Calculated properties

Within G0W0@r2SCAN (with r2SCAN's spin-orbit coupling added), In3PTe3 (Pmn21) is found to have a calculated direct QP gap (G₀W₀+SOC) of 0.68 eV and a lowest direct bandgap relative to the fundamental bandgap (one-shot GW with spin-orbit interaction) of 0.00 eV.